Simulation summary

r2SCAN meta-GGA run on Ca-Y-Ga compound Ca2YGa6 [P6/mmm] finished: color coordinate L* = 73, CIE a* = 2, CIELAB b* = 10, CIELAB chroma C* = 10